DFT results

Within r²SCAN, Ba3Lu2O6 in I4/mmm, #139 is found to have a maximum phonon frequency ω_max at the Gamma point (no NAC) of 578 1/cm, a Raman shift of the strongest line from 120 to 400 cm⁻¹ of 373 1/cm, a differential Raman cross-section per unit volume of the most intense peak between 120 and 400 cm⁻¹ of 81.9 10⁻⁹ per cm and steradian, a peak area of the strongest Raman mode in the 120–400 cm⁻¹ region normalized to the area of the entire spectrum of 25 % and a total Raman scattering efficiency in the 120–400 cm⁻¹ range (excluding LO modes) of 132.3 10⁻⁹ per cm and steradian.
GaTaO4 in I4_1md, #109 was studied in r2SCAN+U, where its maximum phonon frequency ω_max at the Gamma point (no NAC) equals 869 1/cm, its ratio of strongest-line to total infrared intensity (I_max/I_tot) equals 24 %, its band strength A of the most intense infrared absorption equals 1811 km/mol per formula unit and its total IR intensity per unit volume equals 116.83 km/mol per Å³.